A surface W atom (bonded to 10 W, and to N of the adsorbate; 0.1 Å above the adsorbate-free surface's top heavy atom) beside intact adsorbed NF3 on bare W(110) (coverage 0.88 per nm²) was studied in r²SCAN on r²SCAN+rVV10 geometries (remark: at best metastable, as a reacted form is lower), where its Q_Bader of W (ground state) equals 0.11 e and its Q_Bader of W (final state, incl. core-hole charge) equals -0.47 e.